DFT results

We ran r2SCAN on Rb3GdBr6 (C2/c) and found that its formation energy per atom is -2.10 eV atom⁻¹. We ran r2SCAN on monoclinic W2NiP3 (C2/m) and found that its formation energy per atom is -0.43 eV atom⁻¹. We ran r2SCAN on LaGeBO5 (P31) and found that its formation energy per atom is -2.77 eV atom⁻¹. When Ca2AuZn (Amm2) is calculated with r2SCAN, the formation energy per atom is -0.57 eV atom⁻¹.